Computed values

Within DD-r2SCAN, a F dopant on an O site adjacent to a Si dopant on a Hf site in monoclinic hafnium oxide (in its lowest form at each charge) (remark: not checked against measurements) is found to have a lowest eigenvalue of the elastic dipole tensor in charge state +1, with the Fermi level at the VBM (positive for lattice expansion) of -12.0 eV, a middle principal elastic dipole moment at charge +1, Fermi level at VBM (sign convention: positive expands the crystal) of -10.2 eV and a largest principal value of the elastic dipole tensor in charge state +1 with the Fermi level at the VBM (positive for lattice expansion) of 5.1 eV. Within DD-r2SCAN, Cl on C's site next to interstitial F in 4H-SiC (P63mc) (in its lowest form at each charge) (remark: not checked against measurements) is found to have a lowest eigenvalue of the elastic dipole tensor in charge state +2, with the Fermi level at the VBM (positive for lattice expansion) of 19.4 eV, a middle principal elastic dipole moment at charge +2, Fermi level at VBM (sign convention: positive expands the crystal) of 25.3 eV and a largest principal value of the elastic dipole tensor in charge state +2 with the Fermi level at the VBM (positive for lattice expansion) of 32.1 eV. Within HSE06 hybrid DFT, S on N's site next to a vacancy of N in wurtzite AlN (P63mc) (in the lowest form on its migration path) (remark: the pair may not be bound; a rival form or path lies close; not checked against measurements) is found to have a lowest eigenvalue of the elastic dipole tensor in charge state +2, with the Fermi level at the VBM (positive for lattice expansion) of 9.2 eV, a middle principal elastic dipole moment at charge +2, Fermi level at VBM (sign convention: positive expands the crystal) of 10.0 eV and a largest principal value of the elastic dipole tensor in charge state +2 with the Fermi level at the VBM (positive for lattice expansion) of 24.3 eV. Within DD-r2SCAN, Ga on Zn's site next to Li on Zn's site in InGaZnO4 (P2/m) (with its cations ordered, in its lowest form at each charge) (remark: not checked against measurements) is found to have an algebraically smallest eigenvalue of Pij, the elastic dipole tensor, in the 0 charge state (positive if the crystal expands) of -6.2 eV, a middle principal value of the elastic dipole tensor Pij at q = 0 (positive = expands the crystal) of -5.2 eV and a maximum eigenvalue of the elastic dipole tensor Pij for q = 0 (positive = expansive) of -4.5 eV. Substitutional As adjacent to substitutional In in diamond cubic silicon (Fd-3m) (in its lowest form at each charge) was studied in DD-r2SCAN, where its algebraically smallest eigenvalue of Pij, the elastic dipole tensor, in the 0 charge state (positive if the crystal expands) equals 7.9 eV, its middle principal value of the elastic dipole tensor Pij at q = 0 (positive = expands the crystal) equals 8.5 eV and its maximum eigenvalue of the elastic dipole tensor Pij for q = 0 (positive = expansive) equals 8.5 eV. Within DFT (PBEsol), a Ge dopant on an Al site adjacent to a vacant Al site in theta-alumina (in the lowest form on its migration path) (remark: not checked against measurements) is found to have a lowest eigenvalue of the elastic dipole tensor in charge state -2, with the Fermi level at the VBM (positive for lattice expansion) of -10.3 eV, a middle principal elastic dipole moment at charge -2, Fermi level at VBM (sign convention: positive expands the crystal) of 7.1 eV and a largest principal value of the elastic dipole tensor in charge state -2 with the Fermi level at the VBM (positive for lattice expansion) of 8.8 eV. Within HSE06 hybrid DFT, a vacant O site in β-gallium oxide (in its lowest form at each charge) (remark: not checked against measurements) is found to have a lowest eigenvalue of the elastic dipole tensor in charge state +2, with the Fermi level at the VBM (positive for lattice expansion) of 3.8 eV, a middle principal elastic dipole moment at charge +2, Fermi level at VBM (sign convention: positive expands the crystal) of 5.8 eV and a largest principal value of the elastic dipole tensor in charge state +2 with the Fermi level at the VBM (positive for lattice expansion) of 9.6 eV.